Crystal & Space group & Theory & Result \\
\hline
triclinic Co4Sr3RaO12 & P1, no. 1 & r2SCAN+U & avg. Bader charge (Ra) 1.67 e; avg. Bader charge (Sr) 1.68 e; avg. Bader charge (Co) 1.61 e; avg. Bader charge (O) -1.09 e \\
hexagonal SnRuY & P-62m, no. 189 & r²SCAN & avg. Bader charge (Y) 1.62 e; avg. Bader charge (Ru) -1.41 e; avg. Bader charge (Sn) -0.21 e \\